{"formula": "SiO2/Si0.75Ge0.25(110) strained to Si", "case": "Si dangling bond (backed by three Si, a centre of the Pb family) with P in place of the Si near the interface, located in Si0.75Ge0.25, interface 1 at a distance of 1.0 Å", "xc": "HSE", "remark": "one site in one model; not checked against measurements", "passivation reaction energy (negative if exothermic) exchanging atoms with black P and Si (Fermi level at mid-gap of Si0.75Ge0.25) [eV]": -1.56}